First-principles data

According to PET-MAD-S 1.6 (machine-learned potential), ZrTiTa2Si3Ge (space group Pm) (m/n superlattice, m = 1, n = 1) has a Voigt–Reuss–Hill shear modulus of 76.63 GPa, a VRH Young's modulus of 196.0 GPa, a frequency of the highest optical mode at Γ in the computed cell of 433.2 1/cm, a Poisson's ratio (Hill) of 0.279, a polycrystalline P-wave velocity of 5.498 km s⁻¹ and a transverse wave speed cT in a polycrystalline solid of 3.046 km s⁻¹.